Simulation summary

| formula | case | method | remark | bulk-referenced ionization potential on the side with the higher vacuum level [eV] | depth of the bulk valence band maximum below the lower of the two surface vacuum levels [eV] |
|---|---|---|---|---|---|
| M-phase (P21/c) Hf0.5Zr0.5O2 (011) film with 8 layers of metal ions and vacuum on both sides | interleaved Hf and Zr planes, top and bottom surfaces each with 3 HF adsorbed per 38 Å² cell | r²SCAN+rVV10 | the same calculation in HSE06 missed its lab check; sensitive to the arrangement of H; the k-mesh can miss a band edge | 7.87 | 7.81 |